Simulation summary

| crystal | symmetry | method | remark | ΔH_mix relative to Hf3ZrSe4Te4 (Cm) and Hf3ZrS4Te4 (Cm) [meV per atom] |
|---|---|---|---|---|
| monoclinic ZrHf3SeS3Te4 | Cm | MACE-MPA-0 (machine-learned potential) | doubtful: it includes the strain energy of another functional's geometry | 2.592 |